{"formula": "zinc-blende SiGe", "sg": "F4̄3m", "case": "platinum at the silicon position, alloy with ordered site occupancy, spin-only moment 1 μ_B at charge state +1, 2 μ_B at charge state 0", "xc": "DD-r²SCAN", "remark": "the same atoms are lower as another defect; the spin is unsure", "transition level above valence band (+1/0) [eV]": 0.32, "transition level below conduction band (+1/0) [eV]": 0.78}
{"formula": "4H-SiC", "sg": "P63mc", "case": "Mo on Si's site, in its lowest form at each charge", "xc": "DD-r²SCAN", "remark": "its two charges lie on unlike sites or axes; not checked against measurements", "transition level above valence band (+2/+1) [eV]": 0.61, "pressure coefficient of the transition level's height above the valence band (+2/+1) [meV/GPa]": 5, "pressure coefficient of the transition level's depth below the conduction band (+2/+1) [meV/GPa]": -2}
{"formula": "Al₇GaN₈", "sg": "Cm", "case": "zirconium at the gallium position, ordered phase of the alloy", "xc": "HSE06 hybrid DFT", "remark": "less sure for a partly filled d or f shell; a lower state may be missing; a charge may not be stable; the host's gap may be too narrow; this method missed its lab check", "transition level above valence band (0/-1) [eV]": 5.19, "transition level below conduction band (0/-1) [eV]": 0.04}
{"formula": "tetragonal hafnia", "case": "fluorine at an interstitial site", "xc": "HSE06 hybrid DFT", "remark": "a lower state may be missing; the host's gap may be too narrow; this method missed its lab check", "transition level above valence band (+4/+3) [eV]": 0.94, "transition level below conduction band (+4/+3) [eV]": 5.37}